At the PBEsol+D3(BJ) level, Al3InGa2P3As3 (space group Cm) (remark: doubtful: it includes the strain energy of another functional's geometry) shows a mixing energy relative to AlGaPAs and AlInPAs in the R3m structure of -2.402 meV atom⁻¹.